1. ordered CsRbAgP₀.₅As₀.₅ (No. 6): HSE06 mixing enthalpy with respect to Amm2 Cs₄Ag₂PAs and Amm2 Rb₄Ag₂PAs 2.181 meV atom⁻¹